Computed values

compound & system & method & remark & isotropic ²⁷Al hyperfine coupling a [MHz] & axial ²⁷Al hyperfine coupling b (A∥ = a + 2b) [MHz] \\
\hline
AlN & Hg-for-Al substitution, charge +1, spin 1, about Cs symmetry, nucleus: Al with 4 N at 1.87 to 1.90 Å, 3.84 Å from the atom with the most spin, mean of 2 alike & PBEsol on HSE06 geometries & the isotropic part lacks core polarization & -2.24 & 0.66 \\